Computed values

| crystal | system | method | remark | s-orbital spin population in the atom's PAW sphere [electrons] | p-electron spin moment of the atom within its PAW sphere [electrons] | l = 2 spin population in the atom's PAW augmentation sphere [electrons] |
|---|---|---|---|---|---|---|
| amorphous InGaZnO4 of low density (5.24 g/cm³) | Zn atom (neighbours O at 1.87, 1.88 and 1.94 Å; nearest metal Ga at 2.68 Å; 2.35 Å from the defect) at an O vacancy (charge +1; the missing O was bonded to 1 In, 1 Ga and 1 Zn; nearest metals Ga at 1.6 Å, Zn at 2.4 Å, In at 3.3 Å, Zn at 3.3 Å and Zn at 3.4 Å) | LAK on r2SCAN geometries | a learned potential made the glass; this form is never the stable one in HSE06 | 0.000 | 0.008 | 0.013 |